Calculated properties

When the (11-20) surface of Ni2AgCuAl6 [P3m1] (4.1 Å film) is calculated with HSE06 hybrid DFT, the near-Fermi-level density of states (DOS, window half-width ≈ 0.2 eV) is 0.406 states/eV per atom.
When the (010) surface of BiInMg [Pnma] (10.0 Å film) is calculated with r2SCAN meta-GGA, the near-Fermi-level density of states (DOS, window half-width ≈ 0.2 eV) is 0.288 states/eV per atom.
When the (110) surface of quaternary Heusler SnCoRhMn [F-43m] (4.3 Å film) is calculated with HSE06 hybrid DFT, the near-Fermi-level density of states (DOS, window half-width ≈ 0.2 eV) is 0.421 states/eV per atom, the spin polarization around the Fermi energy is -15.57 % and the highest spin moment of any atom is 4.204 μB.
We ran HISS on the (100) surface of CdZr [P4/nmm] (9.2 Å film) and found that its near-Fermi-level density of states (DOS, window half-width ≈ 0.2 eV) is 0.718 states/eV per atom.
When the (100) surface of GaRh2CaSi [I4mm] (8.2 Å film) is calculated with r2SCAN meta-GGA, the near-Fermi-level density of states (DOS, window half-width ≈ 0.2 eV) is 0.532 states/eV per atom.
We ran HSE03 on Pd4Sc2LaMg [R-3m] and found that its near-Fermi-level density of states (DOS, window half-width ≈ 0.2 eV) is 0.605 states/eV per atom.
When the (100) surface of Ga2PtZr2 [P4/mbm] (16.2 Å film) is calculated with HISS, the near-Fermi-level density of states (DOS, window half-width ≈ 0.2 eV) is 0.354 states/eV per atom.
We ran r2SCAN meta-GGA on the (110) surface of CrMo3 [P4/mmm] (6.5 Å film) (remark: doubtful) and found that its near-Fermi-level density of states (DOS, window half-width ≈ 0.2 eV) is 0.804 states/eV per atom.
We ran DFT (PBEsol) on the (110) surface of Ag2BaSb2 [P4/nmm] (9.5 Å film) and found that its near-Fermi-level density of states (DOS, window half-width ≈ 0.2 eV) is 0.441 states/eV per atom.
We ran HSE06 hybrid DFT on Al3Au4 [I4/mmm] and found that its near-Fermi-level density of states (DOS, window half-width ≈ 0.2 eV) is 0.107 states/eV per atom.
When the (11-20) surface of In4Ag2RhBa [R-3m] (11.5 Å film) is calculated with HSE06 hybrid DFT (remark: doubtful), the near-Fermi-level density of states (DOS, window half-width ≈ 0.2 eV) is 0.331 states/eV per atom.
We ran BEEF-vdW on the (010) surface of AlPtCa [Pbcm] (11.3 Å film) (remark: doubtful) and found that its near-Fermi-level density of states (DOS, window half-width ≈ 0.2 eV) is 0.468 states/eV per atom.
When the (111) surface of In2Y6C [Fm-3m] (5.6 Å film) is calculated with r2SCAN meta-GGA, the near-Fermi-level density of states (DOS, window half-width ≈ 0.2 eV) is 1.258 states/eV per atom.
When a (101) thin film of Pt2Hf (about 13 Å thick ({301} on the underlying tetragonal axes), with Ni for the outermost Pt) is calculated with r2SCAN meta-GGA, the near-Fermi-level density of states (DOS, window half-width ≈ 0.2 eV) is 0.481 states/eV per atom.
We ran optB88-vdW on CuPd2Mg6 [P-3m1] and found that its near-Fermi-level density of states (DOS, window half-width ≈ 0.2 eV) is 0.349 states/eV per atom.
When FeCrVSi [F-43m] is calculated with rMS-RPBEl, the near-Fermi-level density of states (DOS, window half-width ≈ 0.2 eV) is 0.540 states/eV per atom, the mean Fermi velocity ⟨v_F⟩ is 2.259 10⁵ m/s, the spin polarization around the Fermi energy is -97.34 % and the highest spin moment of any atom is 0.976 μB.
When the (110) surface of Sr2In3Bi2 [C2/m] (9.5 Å film) is calculated with DFT (PBEsol), the near-Fermi-level density of states (DOS, window half-width ≈ 0.2 eV) is 0.445 states/eV per atom.
We ran SOGGA on the (010) surface of Ni3PdPtFe5 [Amm2] (7.2 Å film) and found that its near-Fermi-level density of states (DOS, window half-width ≈ 0.2 eV) is 1.028 states/eV per atom, its spin polarization around the Fermi energy is -61.77 % and its highest spin moment of any atom is 3.022 μB.
We ran r2SCAN meta-GGA on the (100) surface of SnHf8 [I4/mmm] (18.9 Å film) and found that its near-Fermi-level density of states (DOS, window half-width ≈ 0.2 eV) is 0.969 states/eV per atom.
We ran DFT (PBEsol) on the (100) surface of Co2NiAgAl4 [Cmmm] (12.1 Å film) and found that its near-Fermi-level density of states (DOS, window half-width ≈ 0.2 eV) is 0.510 states/eV per atom.
We ran vdW-DF3-opt1 on the (010) surface of Ta2HfC2 [Immm] (6.5 Å film) and found that its near-Fermi-level density of states (DOS, window half-width ≈ 0.2 eV) is 0.468 states/eV per atom.
When Sn2Al3CoZr3 [P-62m] is calculated with DFT (PBEsol), the near-Fermi-level density of states (DOS, window half-width ≈ 0.2 eV) is 0.626 states/eV per atom, the spin polarization around the Fermi energy is -1.36 %, the isotropic shear modulus μ (Hill approximation) is 61.24 GPa, the E_VRH is 155.7 GPa, the C11 is 171.5 GPa and the C12 is 86.15 GPa.
We ran HSE06 hybrid DFT on the (10-10) surface of ZnCo3 [R-3m] (6.5 Å film) and found that its near-Fermi-level density of states (DOS, window half-width ≈ 0.2 eV) is 0.197 states/eV per atom, its spin polarization around the Fermi energy is 25.60 % and its highest spin moment of any atom is 2.244 μB.
We ran DFT (PBEsol) on CuAu2 [I4/mmm] and found that its near-Fermi-level density of states (DOS, window half-width ≈ 0.2 eV) is 0.271 states/eV per atom and its mean Fermi velocity ⟨v_F⟩ is 10.51 10⁵ m/s.